{"formula": "gaseous CCl4", "case": "name: carbon tetrachloride", "xc": "ωB97M-V//ωB97X-D3(BJ)", "Cl(3p) component of the excess-electron orbital of the anion at a strongly stretched geometry [%]": 52, "C(2p) component of the excess-electron orbital of the anion at a strongly stretched geometry [%]": 30, "C(2s) component of the excess-electron orbital of the anion at a strongly stretched geometry [%]": 11, "share of the extra electron's orbital in the much stretched anion that lies outside the free atoms' occupied shells [%]": 6, "root-mean-square radius of the extra electron's orbital in the much stretched anion [Å]": 2.0}
{"formula": "adsorbate-free Rh(111)", "case": "C atom (bonded to 3 F and C) of intact adsorbed CF3COOH, surface coverage 1.01 nm⁻²", "xc": "r2SCAN ΔSCF on r2SCAN+rVV10 geometries", "remark": "its lab check passed, but had no case like this", "C 1s BE (vs. EF, one-point calibration to experiment) [eV]": 291.04}